Calculated properties

## ordered MoTe1.5Se0.5 (P3m1, trigonal)
r2SCAN+rVV10 results
elastic constant (C11): 141 GPa
elastic constant (C12): 34.3 GPa
elastic constant (C13): 11.7 GPa
elastic constant (C33): 45.9 GPa
elastic constant (C44): 17.5 GPa
elastic constant (C14): 0.1 GPa